Simulation summary

r2SCAN+U predicts that CoO24P6Ti4 (space group R-3) has a mean Bader charge (Co) of 1.51 e, a mean Bader charge (Ti) of 2.51 e, a mean Bader charge (P) of 3.91 e and a mean Bader charge (O) of -1.46 e. r2SCAN+rVV10 gives Cd3Ge2K2S8 (space group C2) a mean Bader charge (K) of 0.82 e, a mean Bader charge (Cd) of 0.93 e, a mean Bader charge (Ge) of 1.45 e and a mean Bader charge (S) of -0.92 e. r2SCAN predicts that Am2F8K (space group C2/m) has a mean Bader charge (K) of 0.92 e, a mean Bader charge (Am) of 2.56 e and a mean Bader charge (F) of -0.75 e. r2SCAN+rVV10 gives SSeSn (space group C2/m) a mean Bader charge (Sn) of 1.54 e, a mean Bader charge (Se) of -0.68 e and a mean Bader charge (S) of -0.86 e. r2SCAN predicts that Ni7P4Zr3 (space group C2/m) has a mean Bader charge (Zr) of 1.72 e, a mean Bader charge (Ni) of -0.17 e and a mean Bader charge (P) of -0.99 e. r2SCAN predicts that Au6Cu5Ga (space group P2/m) has a mean Bader charge (Cu) of 0.36 e, a mean Bader charge (Au) of -0.42 e and a mean Bader charge (Ga) of 0.75 e. r2SCAN gives YPd6Ga4 (space group P-6m2) a mean Bader charge (Y) of 1.81 e, a mean Bader charge (Pd) of -0.57 e and a mean Bader charge (Ga) of 0.40 e. r2SCAN predicts that AuGaLa4 (space group P2_1/m) has a mean Bader charge (La) of 0.85 e, a mean Bader charge (Au) of -1.73 e and a mean Bader charge (Ga) of -1.68 e. r2SCAN predicts that GaSb5Ti10 (space group I422) has a mean Bader charge (Ti) of 0.96 e, a mean Bader charge (Ga) of -1.27 e and a mean Bader charge (Sb) of -1.67 e. r2SCAN+U predicts that CuPtSbO6 (space group C2/c) has a mean Bader charge (Cu) of 1.33 e, a mean Bader charge (Pt) of 1.75 e, a mean Bader charge (Sb) of 3.01 e and a mean Bader charge (O) of -1.02 e. r2SCAN+rVV10 predicts that La3SiSb (space group Cmmm) has a mean Bader charge (La) of 1.16 e, a mean Bader charge (Si) of -1.83 e and a mean Bader charge (Sb) of -1.63 e. r2SCAN gives AlCrFe2 (space group P4mm) a mean Bader charge (Fe) of -0.88 e, a mean Bader charge (Cr) of 0.38 e and a mean Bader charge (Al) of 1.37 e. r2SCAN gives AgK2Pd3 (space group R-3m) a mean Bader charge (K) of 0.72 e, a mean Bader charge (Pd) of -0.43 e and a mean Bader charge (Ag) of -0.14 e. r2SCAN+U predicts that Cu5Zn4Te3O18 (space group C2/c) has a mean Bader charge (Cu) of 1.27 e, a mean Bader charge (Zn) of 1.38 e, a mean Bader charge (Te) of 3.41 e and a mean Bader charge (O) of -1.23 e. r2SCAN+rVV10 gives Cl6RbTcTl (space group P-31c) a mean Bader charge (Rb) of 0.89 e, a mean Bader charge (Tl) of 0.79 e, a mean Bader charge (Tc) of 1.73 e and a mean Bader charge (Cl) of -0.57 e. r2SCAN predicts that Ge3S4Sr (space group Pm) has a mean Bader charge (Sr) of 1.51 e, a mean Bader charge (Ge) of 0.82 e and a mean Bader charge (S) of -0.99 e. r2SCAN gives AgPd2Zr2 (space group P4/mbm) a mean Bader charge (Zr) of 1.67 e, a mean Bader charge (Pd) of -1.39 e and a mean Bader charge (Ag) of -0.56 e. r2SCAN gives SrPdAlSi2 (space group I-4m2) a mean Bader charge (Sr) of 1.33 e, a mean Bader charge (Pd) of -0.89 e, a mean Bader charge (Al) of 1.78 e and a mean Bader charge (Si) of -1.11 e. r2SCAN gives Cs3TlV2O8 (space group P-3m1) a mean Bader charge (Cs) of 0.87 e, a mean Bader charge (Tl) of 1.78 e, a mean Bader charge (V) of 2.22 e and a mean Bader charge (O) of -1.11 e. r2SCAN gives CInV3 (space group Cmcm) a mean Bader charge (V) of 0.96 e, a mean Bader charge (In) of -0.90 e and a mean Bader charge (C) of -1.97 e. r2SCAN predicts that Ni8AlSi2 (space group Immm) has a mean Bader charge (Ni) of -0.38 e, a mean Bader charge (Al) of 2.04 e and a mean Bader charge (Si) of 0.51 e. r2SCAN predicts that Sc5Ir4Si10 (space group P4/mbm) has a mean Bader charge (Sc) of 1.61 e, a mean Bader charge (Ir) of -2.52 e and a mean Bader charge (Si) of 0.20 e. r2SCAN predicts that matlockite (ClFPb) has a mean Bader charge (Pb) of 1.51 e, a mean Bader charge (Cl) of -0.71 e and a mean Bader charge (F) of -0.80 e. r2SCAN+U gives NpO12Sc6 (space group R-3) a mean Bader charge (Sc) of 2.11 e, a mean Bader charge (Np) of 2.84 e and a mean Bader charge (O) of -1.29 e. r2SCAN gives BaNiSi2 (space group R-3m) a mean Bader charge (Ba) of 1.14 e, a mean Bader charge (Ni) of -0.67 e and a mean Bader charge (Si) of -0.23 e. r2SCAN gives Rh2SrY (space group P4/mmm) a mean Bader charge (Sr) of 1.23 e, a mean Bader charge (Y) of 1.60 e and a mean Bader charge (Rh) of -1.41 e. r2SCAN gives Ga6Ir4Y (space group P-6m2) a mean Bader charge (Y) of 1.83 e, a mean Bader charge (Ir) of -1.31 e and a mean Bader charge (Ga) of 0.57 e. r2SCAN predicts that Na2Se3Zr (space group C2/m) has a mean Bader charge (Na) of 0.86 e, a mean Bader charge (Zr) of 2.10 e and a mean Bader charge (Se) of -1.27 e. r2SCAN+U gives Cl4CoF2K2 (space group C2/m) a mean Bader charge (K) of 0.89 e, a mean Bader charge (Co) of 1.54 e, a mean Bader charge (Cl) of -0.50 e and a mean Bader charge (F) of -0.65 e. r2SCAN+U predicts that LiNiO8Rb5Si2 (space group C2/c) has a mean Bader charge (Rb) of 0.86 e, a mean Bader charge (Li) of 0.88 e, a mean Bader charge (Ni) of 0.96 e, a mean Bader charge (Si) of 3.27 e and a mean Bader charge (O) of -1.58 e. r2SCAN predicts that AsF3O4Sn3 (space group R3) has a mean Bader charge (Sn) of 1.53 e, a mean Bader charge (As) of 2.83 e, a mean Bader charge (O) of -1.26 e and a mean Bader charge (F) of -0.80 e. r2SCAN predicts that Ni4RhZn5 (space group P4/mmm) has a mean Bader charge (Ni) of -0.22 e, a mean Bader charge (Rh) of -0.52 e and a mean Bader charge (Zn) of 0.28 e.